First-principles data

At the RPBE//r2SCAN+rVV10 level, the reaction SiH3CH3(g) → SiH3* + CH3* (dissociative adsorption) at neighbouring atoms of two dimers in one row (bare Si and bare Si) on H-terminated Si(001)-(2×1) except at the reaction site (2.36 nm² supercell) (remark: not checked against measurements) shows an E_ads of the unreacted molecule (negative = bound) of 0.09 eV and a reaction energy relative to the separated reactants of -1.97 eV.
According to HSE06-D3(BJ)//r2SCAN+rVV10 with a ωB97M-V cluster correction, the etch step (*O)2Si(OH)2 + H2O(g) → (*O)Si(OH)3 + *OH (H2O breaking the Si-O back bond; once the site has reacted with 1 H2O) on noncrystalline SiO₂ surface with 4.1 OH per 100 Å² (initial d(Si-O) = 1.61, 1.63, 1.63, 1.63 Å at the reacting Si, 1.63 Å bond broken, cell area 1.45 nm²) (remark: not checked against measurements; one patch of a glass that a learned potential made; one site of one small amorphous model; the surface is metastable, as it has a lower form) has an adsorption energy ΔE_ads of the unreacted species (more negative = more strongly bound) of -0.72 eV and a reaction energy from separated reactants to product of -0.18 eV.